First-principles data

Crystal  System  Theory  Remark  Log10 of the rate constant of crossing the barrier in s⁻¹ (25 °C)  Log10 of the rate constant of crossing the barrier in s⁻¹ (250 °C)  Log10 of the rate constant of crossing the barrier in s⁻¹ (600 °C)
Si(100)-(2×1) passivated with one H per dimer atom (two per dimer)  etch step (*Si)SiF3 → *SiF + SiF2(g) (SiF2 leaving; once the site has reacted with 2 HF), 1.18 nm² supercell  transition-state theory on ωB97M-V//r2SCAN+rVV10  r2SCAN+rVV10 missed its lab check on barriers  -21.7  -6.5  1.5